compound & space group & case & functional & remark & result \\
\hline
AgRuGa & Pmmm, no. 47 & - & SOGGA & without LO-TO splitting & maximum zone-center phonon frequency (no LO-TO splitting) 320 cm⁻¹ \\
K2NaSb & F-43m, no. 216 & - & PBE0-1/3 & - & calculated band gap 2.41 eV \\
L12 Ni3Ge & - & biaxial ε_∥ = -3%, (111) plane & DFT-LDA & - & Fermi-surface average of v_F 1.600 10⁵ m/s; E_strained − E_unstrained 30.91 meV atom⁻¹; mean in-plane stress (negative in compression) -16.81 GPa \\
TiHf3 & P4/mmm & - & DFT (PBEsol) & - & ρ 12.00 g/cm^3; average nearest-neighbor distance 2.986 angstrom; cell parameter a 5.112 angstrom; cell parameter along the c axis 3.089 angstrom; average Hf-site bond length (8 nearest neighbors) 2.986 angstrom \\
MgHfN2 & I41/amd & - & HSE06 hybrid DFT & without LO-TO splitting & maximum zone-center phonon frequency (no LO-TO splitting) 580 cm⁻¹ \\
PtSeSO8 & Cm, no. 8 & - & optB88-vdW & doubtful: it includes the strain energy of another functional's geometry & E_mix (ref. PtS2O8 and PtSe2O8, both C2/m) 2.606 meV atom⁻¹ \\
WReS4 & P-6m2, no. 187 & - & r2SCAN+D3(BJ) & - & formation energy per atom -0.70 eV/atom \\
ordered Zr0.5Ti0.5Te2 & P2/m, no. 10 & -3% [001] uniaxial strain & rVV10 & without LO-TO splitting & maximum zone-center phonon frequency (no LO-TO splitting) 232 cm⁻¹ \\
Pt4ZnGa3Ge4 & P-43m & - & r2SCAN meta-GGA & - & calculated band gap 0.00 eV \\
HfTaCoNi & Amm2, no. 38 & - & HSE12s & - & average volume per atom 14.9 Å^3/atom \\
2H-VS2 & P63/mmc & - & r2SCAN+rVV10 & - & density of states N(E) averaged over approximately E_F ± 0.2 eV 0.155 states/eV per atom; electron spin polarization in an energy window around E_F -57.24 %; maximum atom-resolved spin moment 1.013 μ_B \\
In3AlN2Sb2 & Pmm2, no. 25 & - & DFT (PBEsol) & - & softest optical mode frequency at q = 0 (negative if unstable) 11.78 cm⁻¹ \\
VNbMoP3 & R3, no. 146 & biaxial ε_∥ = +1.6%, (0001) plane & SevenNet-0 (machine-learned potential) & - & softest optical mode frequency at q = 0 (negative if unstable) 100.7 cm⁻¹ \\
GaAl2BN4 & I-42m, no. 121 & pressure: 6 GPa & PET-MAD-S 1.6 (machine-learned potential) & - & orientation-averaged phonon thermal conductivity at 300 K 80.81 W m⁻¹ K⁻¹; in-plane (⊥ c) lattice thermal conductivity at 300 K 86.35 W m⁻¹ K⁻¹; c-axis lattice thermal conductivity at 300 K 69.72 W m⁻¹ K⁻¹; κ_l,avg (300 K, no isotope scattering) 84.85 W m⁻¹ K⁻¹ \\
TiSi2Se6 & P-31m, no. 162 & - & DFT (PBEsol) & - & B_0 86 GPa \\
Zr2N & I41/amd & +3% biaxial strain in the (001) plane & HSE06 hybrid DFT & without LO-TO splitting & maximum zone-center phonon frequency (no LO-TO splitting) 550 cm⁻¹ \\
Nb2Ru3Sn2 & R3m, no. 160 & - & r2SCAN meta-GGA & doubtful: the gap is so narrow that the bands may be inverted & hole conductivity effective mass (directional harmonic mean) 0.969 mₑ \\
CaZnOS & P63mc & - & MACE-MPA-0 (machine-learned potential) & - & highest Γ-point phonon frequency of the simulation cell 605.4 cm⁻¹ \\
HgCd4S2Te3 & R3m, no. 160 & - & MACE-MPA-0 (machine-learned potential) & without LO-TO splitting & maximum zone-center phonon frequency (no LO-TO splitting) 248 cm⁻¹ \\
TlInSe2O6F2 & Pm, no. 6 & - & r2SCAN+D3(BJ)-ATM & - & electron effective mass 0.63 mₑ \\
Ti4NbV3Si4 & I-42m, no. 121 & - & r2SCAN meta-GGA & without LO-TO splitting & maximum zone-center phonon frequency (no LO-TO splitting) 409 cm⁻¹ \\
ordered In0.4Al0.6P & I-4m2, no. 119 & - & SCAN & - & formation energy per atom -0.56 eV/atom \\
Ag2LiGaF6 & Fm-3m, no. 225 & - & MVS & doubtful & hole conductivity effective mass (directional harmonic mean) 2.901 mₑ \\
Sr2MgSe3 & Immm, no. 71 & cell parameters taken from Ca2MgSe3 & TASK & - & median ħω of optical transitions 8.077 eV \\